At the r²SCAN level, monoclinic CaGe₂O₅ shows an ε∞ (isotropic average) of 3.536 and a long-wavelength refractive index n∞ averaged over polarisation directions of 1.880.

According to GGA-PBEsol, TlScF₆ (space group R3̄, #148) has an ε∞ (isotropic average) of 2.535, a long-wavelength refractive index n∞ averaged over polarisation directions of 1.592 and a Δn (ne − no) of 0.018.

At the GGA-PBEsol level, chalcopyrite magnesium silicon arsenide (under an applied pressure of 1 GPa) (remark: doubtful) shows an ε∞ (isotropic average) of 10.21 and a long-wavelength refractive index n∞ averaged over polarisation directions of 3.195.

According to GGA-PBEsol, SrIn₂O₄ (strontium indate) (space group Cmcm, #63) has an ε∞ (isotropic average) of 4.853 and a long-wavelength refractive index n∞ averaged over polarisation directions of 2.203.

According to GGA-PBEsol, Al₅NP₄ (space group R3m, #160) (remark: doubtful) has an ε∞ (isotropic average) of 8.340 and a long-wavelength refractive index n∞ averaged over polarisation directions of 2.888.

At the GGA-PBEsol level, MgZn₇O₈ (space group P3m1, #156) (remark: doubtful) shows an ε∞ (isotropic average) of 4.752 and a long-wavelength refractive index n∞ averaged over polarisation directions of 2.180.

According to r²SCAN, Zn₄Si₃GeN₈ (space group P1, #1) has an ε∞ (isotropic average) of 4.943 and a long-wavelength refractive index n∞ averaged over polarisation directions of 2.223.

At the r2SCAN+D3(BJ) level, InAl₄GaN₆ (space group Cm, #8) shows an ε∞ (isotropic average) of 4.787 and a long-wavelength refractive index n∞ averaged over polarisation directions of 2.188.

According to r²SCAN, FrCs3Pt2H4 (space group Amm2) has an ε∞ (isotropic average) of 4.510 and a long-wavelength refractive index n∞ averaged over polarisation directions of 2.124.

At the GGA-PBEsol level, Zn₃SSe₂ (space group Cc, #9) shows an ε∞ (isotropic average) of 6.971 and a long-wavelength refractive index n∞ averaged over polarisation directions of 2.640.

According to r2SCAN+D3(BJ), Li₂CdSnS₄ (space group I4̄2m, #121) ((001) biaxial strain, ε = -1.5%) has an ε∞ (isotropic average) of 4.665, a long-wavelength refractive index n∞ averaged over polarisation directions of 2.160 and a Δn (ne − no) of -0.077.

At the r2SCAN+D3(BJ) level, RbAcSeTe (space group R3m) shows an ε∞ (isotropic average) of 4.776, a long-wavelength refractive index n∞ averaged over polarisation directions of 2.185 and a Δn (ne − no) of -0.254.

According to GGA-PBEsol, NaHF₂ (sodium bifluoride) (space group Pnnm, #58) has an ε∞ (isotropic average) of 1.783 and a long-wavelength refractive index n∞ averaged over polarisation directions of 1.335. Experimentally, NaHF2 (R-3m) has a refractive index of 1.331 (at 589 nm, greatest principal value).

According to GGA-PBEsol, KNa2VO8 (space group I-42m) has an ε∞ (isotropic average) of 3.128 and a long-wavelength refractive index n∞ averaged over polarisation directions of 1.769.

At the EV93 level, Th₄N₄I₃Br (space group I4mm, #107) shows an ε∞ (isotropic average) of 5.335, a long-wavelength refractive index n∞ averaged over polarisation directions of 2.310 and a Δn (ne − no) of -0.363.

According to LDA, Mg2CdZnS4 (space group P-42m) has an ε∞ (isotropic average) of 5.159, a long-wavelength refractive index n∞ averaged over polarisation directions of 2.271 and a Δn (ne − no) of -0.035.